DFT results

According to OFR2, Cu2PtY3Mg3 in P-62m, No. 189 (under 8 GPa) has a volume of 19.0 Å³/atom.
At the SevenNet-0 (machine-learned potential) level, Ag2Sr2SeTeF2 in Cm, No. 8 shows a bulk modulus of 48 GPa.